Simulation summary

## (H₂)_i in a-InZnO (In:Zn = 2:1)
r²SCAN results
remark: a learned potential made the glass; not checked against measurements; only 4 of 8 sites gave a value
standard deviation over sites beside voids of the lowest single-hop barrier (charge 0, from one H on metal and a hydroxyl to H2): 0.30 eV
SD of min. single-hop barrier over void-adjacent sites (H₂ → metal-bound H + OH, charge 0): 0.14 eV
σ(min. single-hop E_a) over void-adjacent sites (H₂ migration, q = 0): 0.31 eV